With transition-state theory on optB88-vdW//r²SCAN+rVV10, we obtain for the reaction [C4H9S]* + CCTBA → [C4H9S]Co2(CO)5(C6H10)* + CO (CCTBA = dicobalt hexacarbonyl tert-butylacetylene) at a full inhibitor layer of butanethiol (bound by BuSH → C4H9S* + ½ H2; 5.6 per nm²), less one molecule per cell, on clean TiN (100) facet (lateral cell area 1.78 nm², under 10 Pa of gas) (remark: not checked against measurements; a structure isn't fully relaxed; from a constrained structure, not a true saddle; the reference layer relaxed to a lower form; with estimated vibrations) a log10 of the probability of reaction per gas-surface collision at 250 °C of -42.7.

Calculations on the reaction O-H* + HfCl4 → O-HfCl3* + HCl at a full inhibitor layer of bis(dimethylamino)dimethylsilane (bound by SiMe2(NMe2)2 + H* → SiC4H12N* + C2H7N; 2.1 per nm²) on a-SiO2 with an OH site density of 4.1 sites/nm² (lateral cell area 1.45 nm², under 10 Pa of gas) with transition-state theory on optB88-vdW//r²SCAN+rVV10 (remark: not checked against measurements; from a constrained structure, not a true saddle; one patch of a glass that a learned potential made; the slab has a lower form; the top may be a constrained point on the way into the layer; with estimated vibrations) yield a log10 of the probability of reaction per gas-surface collision at 250 °C of -0.3.

With transition-state theory on optB88-vdW//r²SCAN+rVV10, we obtain for the reaction [C4H11O3Si]H* + MoCl5 → [C4H11O3Si]MoCl4* + HCl at a full inhibitor layer of butyltrihydroxysilane (bound by Si(nBu)(OH)3 → SiC4H11O3* + ½ H2; 5.2 per nm²) on Mo(110) (clean surface) (lateral cell area 1.54 nm², under 10 Pa of gas) (remark: not checked against measurements; an unconfirmed saddle; each molecule is taken to wait as the bound ion; the reference layer relaxed to a lower form; with estimated vibrations) a log10 of the probability of reaction per gas-surface collision at 400 °C of -5.3.

With transition-state theory on optB88-vdW//r²SCAN+rVV10, we obtain for the reaction MoO2Cl2 → MoO2Cl* + Cl* at a full inhibitor layer of (dimethylamino)trimethylsilane (bound by SiMe3(NMe2) → SiC3H9* + C2H6N*; 1.1 per nm²), less one molecule per cell, on (2×2)-O/Ru(0001) with 1/4 ML of O at hcp sites (lateral cell area 1.76 nm², under 10 Pa of gas) (remark: not checked against measurements; an upper limit; with estimated vibrations) a log10 of the probability of reaction per gas-surface collision at 400 °C of 0.0.

With transition-state theory on optB88-vdW//r²SCAN+rVV10, we obtain for the reaction Mo(C6H6)2 → C12H11Mo* + H* (by C-H scission) at a full inhibitor layer of aniline (bound by aniline → C6H6N* + ½ H2; 2.7 per nm²), less one molecule per cell, on W(110) (clean surface) (lateral cell area 1.48 nm², under 10 Pa of gas) (remark: not checked against measurements; a spectator ligand has slipped on or left its metal; a structure isn't fully relaxed; an unconfirmed saddle; other bonds change too; with estimated vibrations) a log10 of the probability of reaction per gas-surface collision at 250 °C of 0.0.

With transition-state theory on HSE06-D3(BJ)//r²SCAN+rVV10, we obtain for the reaction MoF6 → MoF5* + F* on clean, unfunctionalized surface of amorphous HfO2 (lateral cell area 1.19 nm², under 10 Pa of gas) (remark: r2SCAN+rVV10 missed its lab check on sticking probabilities; a higher saddle may lie on the way; a lower, reacted state exists; an upper limit; no saddle was found; one patch of a glass that a learned potential made) a log10 of the probability of reaction per gas-surface collision at 250 °C of 0.0.